First-principles data

reaction Ni(CH3N(CH3)CH2C(CH3)O)(dmap)* → Ni(dmap)* + CH3N(CH3)CH2C(CH3)O* on Ni-terminated δ-Ni2Si(100) (axes b < a < c), dmap: 1-dimethylamino-2-propoxide; rev-vdW-DF2 (remark: the surface itself rearranges; the barrier may be too low, as DFT didn't follow the whole path; the barrier may be far too high, as the path may not begin at the reactant's lowest pose); Ni-O distance in the transition state (breaking bond): 2.79 Å; magnitude of the transition state's imaginary frequency (rigid slab): 64 cm-1; net Bader charge on the adsorbate in the transition state: -0.77 e; zero-point correction to the forward barrier: -0.05 eV
NiO* → Ni* + O* on Ni(111); rev-vdW-DF2 (remark: the saddle has no imaginary mode on a rigid slab); Ni-O distance in the transition state (breaking bond): 2.39 Å; net Bader charge on the adsorbate in the transition state: -0.66 e; zero-point correction to the forward barrier: 0.00 eV
the reaction Ni(dmap)2* + H* → Ni(dmap)* + Hdmap* on Ni/Si-terminated NiSi(111), Hdmap: 1-dimethylamino-2-propanol, dmap: 1-dimethylamino-2-propoxide; rev-vdW-DF2 (remark: the saddle is only one stage's, and another may be higher; DFT didn't follow the whole path); Ni-O distance in the transition state (breaking bond): 1.89 Å; O-H distance in the transition state (forming bond): 1.53 Å; magnitude of the transition state's imaginary frequency (rigid slab): 533 cm-1; net Bader charge on the adsorbate in the transition state: -0.53 e; zero-point correction to the forward barrier: -0.09 eV